First-principles data

| Formula | System | Method | Remark | Core-level F 1s binding-energy shift (relative to F bonded to C in gaseous C4F6, F-C 1.31 Å) [eV] |
|---|---|---|---|---|
| fluorinated m-HfO<sub>2</sub>(001) with 7.6 bridging F/nm² | F atom (in C4F5; bonded to C; one of 4 alike) of reacted hexafluorobutadiene (split into C4F5 (on Hf and O) and F (on Hf)), adsorbed at an areal density of 0.95/nm² | PBEsol ΔSCF on r2SCAN+rVV10 geometries | not checked against measurements; one of several forms of this termination; the surface is metastable, as it has a lower form; other products may be lower | -0.87 |